DFT results

Pd2SbTe (space group P-6m2) | r²SCAN | net magnetic moment: 0.00 μB/atom
SrGaSbO (space group P3m1) | r²SCAN | net magnetic moment: 0.00 μB/atom
CsClO2 (space group Cmcm) | r²SCAN | net magnetic moment: 0.00 μB/atom
thallium strontium oxide Tl2SrO2 (space group R-3m) | optB86b-vdW | net magnetic moment: 0.00 μB/atom
molybdenum zinc boride MoZnB (space group Cmcm) | r²SCAN | net magnetic moment: 0.00 μB/atom
strontium bromide SrBr2 (space group Pca21) | r²SCAN | net magnetic moment: 0.00 μB/atom
LiTcNiSi (space group F-43m) | r²SCAN (remark: the magnetic order is undecided) | net magnetic moment: 0.09 μB/atom
potassium lead bromide KPbBr3 (space group R-3) | r²SCAN+rVV10 | net magnetic moment: 0.00 μB/atom
scandium iron telluride Sc6FeTe2 (space group P-62m) | r²SCAN | net magnetic moment: 0.24 μB/atom
Ba3CaMoO7 (space group Cmcm) | r²SCAN | net magnetic moment: 0.00 μB/atom
Li2BeSe2 (space group P-4m2) | r²SCAN+rVV10 | net magnetic moment: 0.00 μB/atom
molybdenum rhenium oxide MoReO6 (space group P4mm) | PBEsol | net magnetic moment: 0.00 μB/atom
sodium zinc gallium hydride Na2ZnGaH2 (space group R3m) | r²SCAN | net magnetic moment: 0.00 μB/atom
K-Sr-Hg compound KSrHg2 (space group P4/mmm) | r²SCAN | net magnetic moment: 0.00 μB/atom
Ba3Th3Sb2As4 (space group P-3m1) | r²SCAN+rVV10 | net magnetic moment: 0.00 μB/atom
KPb2SbTe4 (space group P63/mmc) | r²SCAN+rVV10 | net magnetic moment: 0.00 μB/atom